{"compound": "Ba4SrO5", "space_group": "I4/m", "method": "r2SCANh", "ε∞": 3.67, "wavenumber of the lowest optical phonon at the Γ point [cm⁻¹]": 77, "highest zone-centre vibrational frequency including the LO shift [cm⁻¹]": 428}
{"compound": "SrLaTa2O3N3", "space_group": "P1", "method": "HSE06", "net magnetic moment μ [μ_B/atom]": 0.00}
{"compound": "NiAuSn₂", "space_group": "P3̄m1", "method": "r²SCAN", "bulk elastic modulus [GPa]": 110}
{"compound": "Ga7AlAs8", "space_group": "F-43m", "method": "r²SCAN", "EPC constant λ at a p-type doping level of 0.1 holes/atom (r2SCAN)": 0.32, "Allen–Dynes log-average phonon frequency (0.1 holes/atom, r2SCAN) [meV]": 17.0, "anisotropic Tc at a doping of 0.1 holes per atom (r2SCAN) [K]": 0.1, "r2SCAN Tc for p-type doping of 0.1 holes per atom [K]": 0.1}
{"compound": "Zn₃BeS₄", "space_group": "R3m", "method": "r2SCANh", "computed bandgap energy [eV]": 3.84}
{"compound": "Ta₄Ni₂C", "space_group": "Fd3̄m", "method": "r²SCAN", "atomic volume [Å3/atom]": 14.0}
{"compound": "CaNb2O4", "space_group": "Pbcm", "method": "DD-RSH-CAM with spin-orbit coupling", "computed bandgap energy [eV]": 2.27}
{"compound": "Ca₃Ni₄Ga₄", "space_group": "I4̄3m", "method": "r²SCAN", "E_form [eV/atom]": -0.51}